Simulation summary

NaLaTc2O6 (Pmc2_1) / r2SCAN+rVV10 / magnetic moment: 0.0 μ_B/atom